Calculated properties

A loss peak (mostly the bend of OH bonded to Hf and Si) in the infrared difference spectrum (after less before, reacting groups only, field normal to the surface, 20 cm-1 line width) of the step O-HfBr3* + NH3 → O-HfBr2(NH2)* + HBr (earlier: HfBr4 binds at O-H and loses Br as HBr) on Q³ α-cristobalite SiO$_{2}$(101) surface (4.9 SiOH nm⁻²) (1.6 nm² cell) was studied in r²SCAN+rVV10 (remark: not checked against measurements; the product may have lower forms), where its IR intensity loss per cell (equivalent single line of the same peak height) equals 89 km/mol.
A loss peak (mostly the C-H stretch of CH3 bonded to N; the lower in wavenumber of 2 such) in the infrared difference spectrum (after less before, reacting groups only, field normal to the surface, 20 cm-1 line width) of the step SiMe3* → SiMe2* + Me* (earlier: SiMe3(NMe2) dissociates at its bond to NMe2) on adsorbate-free Ir(111) (1.0 nm² cell) was studied in r²SCAN+rVV10 (remark: not checked against measurements; the product may have lower forms), where its IR intensity loss per cell (equivalent single line of the same peak height) equals 1.1 km/mol.
A loss peak (mostly the N-H stretch of weakly hydrogen-bonded NH bonded to two Si) in the infrared difference spectrum (after less before, reacting groups only, field normal to the surface, 20 cm-1 line width) of the step N-H* + B2H6 → N-B2H5* + H2 on NH$_{2}$/NH-terminated β-Si$_{3}$N$_{4}$(0001) (6.0 NH$_{2}$ nm⁻², 6.0 NH nm⁻²) (1.5 nm² cell) was studied in r²SCAN+rVV10 (remark: not checked against measurements; the product may have lower forms), where its IR intensity loss per cell (equivalent single line of the same peak height) equals 22 km/mol.
A loss peak (mostly the symmetric N-H stretch of NH2 bonded to Si) in the infrared difference spectrum (after less before, reacting groups only, field normal to the surface, 20 cm-1 line width) of the step N-H* + MoO2Cl2 → N-MoO2Cl* + HCl on NH$_{2}$/H-terminated Si(100)-(2×1) (one of each per dimer, all NH$_{2}$ on the same side of the dimer row) (1.2 nm² cell) was studied in r²SCAN+rVV10 (remark: not checked against measurements; the product may have lower forms), where its IR intensity loss per cell (equivalent single line of the same peak height) equals 14 km/mol.